Calculations on PbHgBe2Te4 [P3m1] with DFT (PBEsol) yield a mean density of states in a window of roughly ±0.2 eV centred on E<sub>F</sub> of 0.267 states/eV per atom. With r2SCAN+rVV10, we obtain for Au<sub>5</sub>AgPt<sub>2</sub> [I4/mmm] (uniaxially strained by -3% along [110], zero transverse strain) a mean density of states in a window of roughly ±0.2 eV centred on E<sub>F</sub> of 0.382 states/eV per atom. With revTPSS, we obtain for RuTaO<sub>4</sub> [Cmmm] a mean density of states in a window of roughly ±0.2 eV centred on E<sub>F</sub> of 0.447 states/eV per atom, a spin polarisation of the electronic states near the Fermi level of -54.35 % and a maximum local spin moment of 0.804 μB. With DFT-LDA, we obtain for rocksalt hafnium mononitride [Fm-3m] ((111) biaxial strain, ε = +2%) a mean density of states in a window of roughly ±0.2 eV centred on E<sub>F</sub> of 0.292 states/eV per atom, a mean Fermi velocity ⟨v<sub>F</sub>⟩ of 11.01 10⁵ m/s, an E(ε) − E(0) of 13.46 meV per atom and an avg. in-plane stress (+ = tension) of 9.723 GPa. With DFT-LDA, we obtain for Ni<sub>2</sub>ZrSc [Fm-3m] a mean density of states in a window of roughly ±0.2 eV centred on E<sub>F</sub> of 0.855 states/eV per atom and a mean Fermi velocity ⟨v<sub>F</sub>⟩ of 3.840 10⁵ m/s. Calculations on PtAuTiMg [F-43m] with HISS yield a mean density of states in a window of roughly ±0.2 eV centred on E<sub>F</sub> of 0.526 states/eV per atom and a mean Fermi velocity ⟨v<sub>F</sub>⟩ of 6.152 10⁵ m/s. With LDA+SOC, we obtain for VNb2 [P-3m1] a mean density of states in a window of roughly ±0.2 eV centred on E<sub>F</sub> of 1.661 states/eV per atom. With DFT (PBEsol), we obtain for ZnAu<sub>5</sub>Ca [I-4m2] (fixed SrAu<sub>5</sub>Zn cell) (remark: doubtful) a mean density of states in a window of roughly ±0.2 eV centred on E<sub>F</sub> of 0.390 states/eV per atom.